Simulation summary

La2NCl3 in Ibam by r²SCAN → magnetic moment 0.00 μB/atom
Al1 Mg2 Pt3 in P4/mmm by GGA-PBE → magnetic moment 0.00 μB/atom